Calculated properties

1. LiEuB3S6 (space group Cc): r²SCAN electron effective mass along the b axis 2.2 m_0, electron effective mass in a direction tilted 12 degrees from the a axis 3.0 m_0, m_e* at 12° from the ab-plane normal 5.6 m_0